Calculated properties

With GGA-PBEsol, we obtain for monoclinic TiZr2SnS8 (C2/m, No. 12) an energy of mixing ΔE_mix (reference states: TiSn3S8 and TiZr3S8, both in space group R-3m) of 34.09 meV/atom. Calculations on TiZrSn2S8 (C2/m) with SCAN (remark: doubtful: it includes the strain energy of another functional's geometry) yield an energy of mixing ΔE_mix (reference states: TiSn3S8 and TiZr3S8, both in space group R-3m) of 29.78 meV/atom.